{"formula": "Bi2Te2Se", "sg": "#160", "case": "+0.8% uniaxial deformation along [1-100]", "xc": "PET-OMat-S+D3(BJ) (machine-learned potential)", "E_strain [meV/atom]": 0.244, "uniaxial stress σ (positive in tension) [GPa]": 0.304}
{"formula": "wurtzite cadmium(II) selenide", "sg": "#186", "case": "sheared by +2.25% between the [11-20] and [1-100] axes", "xc": "PBE", "E_strain [meV/atom]": 0.656, "τ_shear [GPa]": 0.318}
{"formula": "intermetallic Ti3CuAl2", "sg": "#10", "case": "+1% isotropic strain within the (001) plane", "xc": "MACE-MPA-0 (machine-learned potential)", "E_strain [meV/atom]": 2.443, "direction-averaged in-plane stress σip (positive for tension) [GPa]": 2.467}
{"formula": "Pb8Cd2S5Te5", "sg": "#8", "case": "-1% uniaxial deformation along [100]", "xc": "PBE", "E_strain [meV/atom]": 0.557, "uniaxial stress σ (positive in tension) [GPa]": -0.537}
{"formula": "Sn4S5Se3", "sg": "Cm", "case": "-1% biaxial strain in the (001) plane", "xc": "PBEsol", "E_strain [meV/atom]": 1.492, "direction-averaged in-plane stress σip (positive for tension) [GPa]": -0.949}
{"formula": "intermetallic Fe3Co2Ni", "sg": "#10", "case": "+2% biaxial strain parallel to (100), zero out-of-plane strain", "xc": "MEAM (force field)", "E_strain [meV/atom]": 12.88, "direction-averaged in-plane stress σip (positive for tension) [GPa]": 8.418}
{"formula": "β-trisilicon tetranitride", "case": "+2% uniaxial deformation along [11-20]", "xc": "PET-MAD-S 1.6 (machine-learned potential)", "E_strain [meV/atom]": 3.973, "uniaxial stress σ (positive in tension) [GPa]": 6.206}
{"formula": "GeSi5N8", "sg": "#6", "case": "+0.75% isotropic strain within the (001) plane", "xc": "PBEsol", "E_strain [meV/atom]": 1.612, "direction-averaged in-plane stress σip (positive for tension) [GPa]": 3.232}